Computed values

When Fe3Sn2Pb [Amm2] is calculated with r²SCAN, the volume is 19.1 Å³/atom.
When HgZnSeS [Cc, monoclinic] ([010] axis strained uniaxially by -2.4%) is calculated with Stillinger-Weber (force field) (remark: without LO-TO splitting), the highest zone-center phonon frequency is 434 cm-1.
When Ca2Pd [I4/mmm, tetragonal] is calculated with LDA, the volume is 25.8 Å³/atom.
We ran HSEsol on Co4AgRuAl4 [P2/m] and found that its density of states within about 0.4 eV of the Fermi level is 0.267 states/eV per atom, its spin polarisation near the Fermi level is 17.44 % and its largest spin moment on one atom is 1.911 μB.
When MgScPt2Ga2 [P-3m1, trigonal] is calculated with SCAN+rVV10, the volume is 16.2 Å³/atom.
We ran BLYP on MgTaIrZn [F-43m, cubic] and found that its formation energy is -0.46 eV/atom.
When NbAl [P63/mmc] is calculated with PET-OMAD-S (machine-learned potential), the bulk modulus is 138 GPa.
When Pb8S3SeTe4 [R-3m, rhombohedral] is calculated with r²SCAN, the hole mass (harmonic mean over directions) is 0.136 m_e.
When Pb2MgN6C6O6 [R-3, rhombohedral] is calculated with LDA, the calculated band gap is 3.50 eV.
When TiPd2In [P4/mmm, tetragonal] is calculated with HSE06, the density of states within about 0.2 eV of the Fermi level is 0.355 states/eV per atom and the mean Fermi velocity is 4.908 10⁵ m/s.
We ran SG4 on Ca2CdAl7 [P4mm, tetragonal] and found that its formation energy is -0.17 eV/atom.
When Ti3NbIn2 [P4/mmm, tetragonal] (at a pressure of 10 GPa) is calculated with r2SCAN+SOC, the density of states within about 0.2 eV of the Fermi level is 0.613 states/eV per atom.